{"compound": "gas-phase ion-pair formation e⁻ + AlMe2(NHMe) → AlMe(NHMe)⁺ + CH3⁻ + e⁻", "method": "ωB97M-V//ωB97X-D3(BJ)", "remark": "not checked against measurements", "thermochemical threshold energy at 0 K [eV]": 9.80}
{"compound": "bare C54-TiSi2(001)", "system": "MoO2Cl2 adsorbed on a full inhibitor layer of trimethoxy(propyl)silane (bound by Si(nPr)(OMe)3 → SiC5H13O2* + CH3O*; 1.3 per nm²), less one molecule per cell,, 1.57 nm² cell, gas at 10 Pa", "method": "transition-state theory on r2SCAN+rVV10", "remark": "not checked against measurements; the slab has a lower form; with estimated vibrations", "log10 of the equilibrium fractional coverage by the intact molecule, ignoring reactions (400 °C)": 0.0}
{"compound": "otherwise H-terminated Si(001)-(2×1)", "system": "reaction CH3* + H* → CH4(g) (recombinative desorption) at neighbouring atoms of two dimers in one row (Ge-CH3 and Ge-H), 2.36 nm² surface cell", "method": "transition-state theory on RPBE//r2SCAN+rVV10", "remark": "r2SCAN+rVV10 missed its lab check on barriers; a state with two lone dangling bonds may have a lower, spin-polarized form", "log10 of the rate constant of crossing the barrier in s⁻¹ (from the start of the path, 400 °C)": -3.7, "log10 of the rate constant of crossing the barrier in s⁻¹ (from the start of the path, 600 °C)": 0.2, "log10 of the rate constant of crossing the barrier in s⁻¹ (from the start of the path, 800 °C)": 2.6, "log10 of the rate constant of crossing the barrier in s⁻¹ (from the start of the path, 1000 °C)": 4.3}
{"compound": "oxygen vacancy (V_O) in amorphous indium gallium oxide with In:Ga = 3:1", "system": "N = 180 atoms, sample 1", "method": "HSE06 (relaxed in HSE06)", "remark": "a learned potential made the glass; not checked against measurements; the RPA puts such levels lower in energy; corrected for the glass's own relaxation", "transition level below conduction band (+2/0, between each charge's most stable site) [eV]": -0.39}
{"compound": "aqueous-phase complexation of [SnF5(H2O)]⁻ with F⁻ yielding [SnF6]²⁻ and H2O", "method": "LC-ωPBE-D3(BJ)/SMD//B3LYP-D4 with no outer waters", "remark": "the same calculation in ωB97M-V/SMD missed its lab check; the method's mean absolute error on like measurements is 8.8 log units", "log10 of the binding constant at 25 °C": 17.1}
{"compound": "an isolated pair of neutral Fe and Bi atoms", "system": "lowest electronic state found, head-on collision, by centre-of-mass energy", "method": "scalar-relativistic MP2", "remark": "not checked against measurements; lacks spin-orbit coupling, which matters here; less sure, as one determinant describes the pair poorly", "distance of closest approach (at 30 eV) [Å]": 1.423}
{"compound": "α-cristobalite SiO2(101) surface with 4.9 single silanol groups per nm²", "system": "N atom (in C6H17HfN2O2; bonded to 2 C and Hf; one of 2 alike) of the adsorbed product of the step O-Hf(NEtMe)3* + H2O2 → O-Hf(NEtMe)2(OOH)* + HNEtMe (earlier: Hf(NEtMe)4 binds at O-H and loses NEtMe as HNEtMe), 0.61 nm⁻² coverage", "method": "r2SCAN+rVV10", "remark": "the product may have lower forms", "shortest bond length N-C [Å]": 1.45, "longest bond length N-C [Å]": 1.46, "bond length N-Hf [Å]": 2.00, "height above the adsorbate-free surface's top heavy atom [Å]": 2.6}
{"compound": "a-InGaZnO4 (cooling rate 270 K/ps)", "system": "O atom (bonded to 1 In and 2 Ga; 3.41 Å from the defect) at interstitial H (charge +1; as a hydroxyl; nearest metals Ga at 2.4 Å, Zn at 2.6 Å, Ga at 2.6 Å, In at 2.7 Å and In at 2.7 Å)", "method": "r2SCAN", "remark": "such values missed their lab check; a learned potential made the glass", "quadrupole coupling C_Q of ¹⁷O [MHz]": 5.90, "field-gradient asymmetry η": 0.57}
{"compound": "pristine Ru(0001)", "system": "full inhibitor layer of C6H6 (bound by C6H6 → C6H6*), 2.5 molecules per nm² in a 1.57 nm² surface cell", "method": "r2SCAN+rVV10", "diameter of the widest opening once the most weakly held molecule is removed [Å]": 4.4, "fraction of the surface covered by the molecules' van der Waals spheres": 0.86, "diameter of the widest opening [Å]": 1.4, "mean height of the molecules' top atoms above the surface [Å]": 2.7}
{"compound": "interstitial hydrogen near the interface between amorphous HfO2 and monolayer MoS2", "system": "at a depth of 4.3 Å in amorphous HfO2 from interface 1, bonded to 1 Hf + 1 O for q = +1 and to 2 Hf for q = -1", "method": "HSE06+D3(BJ)", "remark": "one site in one model; one charge is only metastable; its depth differs with its charge; this method missed its lab check", "transition level above valence band of monolayer MoS2 (+1/-1) [eV]": 2.80, "transition level below conduction band of monolayer MoS2 (+1/-1) [eV]": -0.68, "transition level above valence band of amorphous HfO2 (+1/-1) [eV]": 3.65, "transition level below conduction band of amorphous HfO2 (+1/-1) [eV]": 1.91}
{"compound": "MgO", "space_group": "Fm-3m", "system": "Al on Mg's site next to interstitial H, charge 0, atom: Mg with 1 H at 1.72 Å and 6 O at 2.04 to 2.60 Å, 1.7 Å from the defect", "method": "PBEsol ΔSCF on r2SCAN geometries", "remark": "such values missed their lab check, which had only other elements; the frozen core may make Mg's shifts 10 to 20% too large", "core-level Mg 2p binding-energy shift (relative to the perfect crystal) [eV]": -0.18}
{"compound": "a single Rh adatom on Rh(111) with Al in a quarter of its top layer", "method": "PBEsol", "remark": "the same calculation in r2SCAN+rVV10 missed its lab check on metal adatoms; the added element's arrangement is assumed", "adsorption energy from the free atom (negative if bound) [eV]": -5.185}
{"compound": "a-HfO2 with an OH site density of 6.7 sites/nm²", "system": "MoO2Cl2 adsorbed on a full inhibitor layer of butanethiol (bound by BuSH + OH* → C4H9S* + H2O; 3.3 per nm²), less one molecule per cell,, 1.19 nm² supercell", "method": "r2SCAN+rVV10", "remark": "not checked against measurements; one patch of a glass that a learned potential made", "molecular adsorption energy (negative if bound) [eV]": -1.19}
{"compound": "Si nitride Si-N bond cleavage by F⁻ (Si(NH2)(OH)2-NHSiH3 cluster, water as solvent)", "system": "extra explicit waters: 3, etchant: 1 M, mechanism: associative", "method": "ωB97M-V/C-PCM//B3LYP-D4", "remark": "this method missed its lab check; the change with temperature is unreliable; ωB97M-V's Si-N barriers are far below those from measured etch rates", "log10 of the Eyring rate per bond in s⁻¹ (80 °C, 1 mol/L of etchant)": 1.1}
{"compound": "F-43m phase of SiGe with B-for-Ge substitution at 6.25% of the Ge positions (doping level 1.5×10²¹ cm⁻³)", "system": "ordered alloy, neutral dopants in a periodic supercell, undoped r2SCAN lattice parameters, without SOC", "method": "LAK on r2SCAN geometries", "remark": "not checked against measurements", "Fermi level below the valence band edge (undoped host with as many holes in jellium) [eV]": 0.440}
{"compound": "gaseous ZnEt(OSiH3)", "system": "name: ethyl(siloxo)zinc", "method": "PBE0-D3(BJ)//ωB97X-D3(BJ)", "remark": "not checked against measurements", "vertical ionization energy [eV]": 9.70, "adiabatic ionization energy [eV]": 9.29, "adiabatic electron affinity [eV]": 0.17, "anion vertical detachment energy [eV]": 1.17}
{"compound": "the gas-phase reaction CH3N(CH3)CHCHN(CH3)CH3 → 2 CH3N(CH)CH3", "method": "r2SCAN+rVV10//PBE0-D3(BJ)", "remark": "not checked against measurements", "reaction enthalpy at 298 K [kJ/mol]": 377.6}
{"compound": "the aqueous oxidation of the Ge-Ge bond of GeH(SiH3)2-GeH3 (a cluster model of SiGe) by H2O2", "system": "3 further explicit waters, etchant at 1 mol/L, one-step oxidation", "method": "ωB97M-V/C-PCM//B3LYP-D4", "remark": "this method missed its lab check", "Gibbs energy of the reactant complex relative to the separated reactants (25 °C) [kJ/mol]": 42.4, "Gibbs energy of the product complex relative to the separated reactants (25 °C) [kJ/mol]": -304.6}
{"compound": "amorphous Ga-Zn oxide (Ga:Zn = 5:1)", "system": "Ga atom (bonded to 4 O; 3.26 Å from the defect) at interstitial H (charge -1; as a hydroxyl; nearest metals Ga at 2.6 Å, Zn at 2.7 Å, Ga at 3.1 Å, Ga at 3.2 Å and Ga at 3.3 Å)", "method": "LAK on r2SCAN geometries", "remark": "such values missed their lab check; a learned potential made the glass; metals trap two of the electrons, and in HSE06 such forms are almost never as stable as charge +1; includes a lasting rearrangement of the glass", "quadrupole coupling C_Q of ⁷¹Ga [MHz]": 14.5}
{"compound": "gas-phase reaction TaH3 → TaH2 + H", "method": "PBE0-D3(BJ)", "remark": "not checked against measurements; spin-orbit coupling is treated only roughly", "bond dissociation enthalpy at 298 K [kJ/mol]": 299.0, "reaction entropy at 298 K and 1 bar [J/(mol K)]": 108}
{"compound": "the gas-phase dissociative ionization e⁻ + RhCl4 → RhCl3⁺ + Cl + 2 e⁻", "method": "B2GP-PLYP-D3(BJ)//ωB97X-D3(BJ)", "remark": "not checked against measurements; a ground state's spin is unsure", "thermochemical threshold energy at 0 K [eV]": 11.82}
{"compound": "a-GaZnO (Ga:Zn = 2:1)", "system": "O atom (bonded to 1 Ga and 2 Zn; to 1 Ga and 3 Zn without the defect; 2.98 Å from the defect) at interstitial H (charge -1; as a hydroxyl; nearest metals Zn at 2.4 Å, Zn at 2.5 Å, Zn at 2.6 Å, Zn at 2.8 Å and Ga at 2.8 Å)", "method": "HSE06 on r2SCAN geometries", "remark": "such values missed their lab check; a learned potential made the glass; metals trap two of the electrons, and in HSE06 such forms are almost never as stable as charge +1; includes a lasting rearrangement of the glass", "quadrupole coupling C_Q of ¹⁷O [MHz]": 4.90}
{"compound": "an isolated pair of neutral Ga and Ge atoms", "system": "lowest electronic state found, head-on collision, by centre-of-mass energy", "method": "scalar-relativistic LDA", "remark": "not checked against measurements", "distance of closest approach (at 1 eV) [Å]": 1.731, "distance of closest approach (at 3 eV) [Å]": 1.641, "distance of closest approach (at 10 eV) [Å]": 1.464, "distance of closest approach (at 30 eV) [Å]": 1.249, "distance of closest approach (at 100 eV) [Å]": 1.001, "distance of closest approach (at 300 eV) [Å]": 0.796}
{"compound": "Na3B20", "space_group": "Cmmm", "system": "r2SCAN structure, axes c < a < b", "method": "PBEsol + Boltzmann transport with a constant mean free path", "remark": "the same calculation in r2SCAN missed its lab check; so anisotropic that a polycrystal's value can lie far from the mean", "apparent carrier density from the size of the mean Hall coefficient at 295 K [×10²² cm⁻³]": 0.432, "Hall mobility at 295 K per nm of mean free path [cm²/(V s)]": 3.92}